* LiAgSe (F-43m): HSEsol theoretical Eg^dir 1.132 eV
* Mg5HgO6 (P2/m): HSE06 hybrid DFT theoretical Eg^dir 3.102 eV
* Bi2AsPSe8 (P1): HSE06+D3(BJ) theoretical Eg^dir 1.498 eV
* BaAg2Te2 (I4/mmm): DFT-LDA theoretical Eg^dir 0.472 eV